DFT results

| Crystal | System | Method | Remark | Result |
|---|---|---|---|---|
| elementary step Al(CH3)3Br* + * → Al(CH3)2Br* + CH3* on W(110) | - | harmonic transition-state theory on r²SCAN+rVV10//rev-vdW-DF2 | the same calculation in rev-vdW-DF2 missed its lab check on barriers; a bond is so stretched that an adsorbate may be little more than its pieces; a reactant or product has no intact minimum | log10 of the forward rate coefficient in s⁻¹ at 200 °C 12.5; log10 of the forward rate coefficient in s⁻¹ at 300 °C 12.5; log10 of the forward rate coefficient in s⁻¹ at 400 °C 12.6 |
| antipolar orthorhombic (Pbca) ZrO2 with Ba on 3.12% of the cation sites and compensating vacancies on 1.56% of the O sites | clamped to the polar phase's (111) plane at +1% biaxial strain, in its own lowest orientation, one quasi-random Zr31BaO63 cell | r²SCAN+rVV10 | not checked against measurements | minimum pseudocubic lattice parameter 5.074 Å; median of the three pseudocubic lattice parameters 5.136 Å; longest pseudocubic lattice constant 5.309 Å |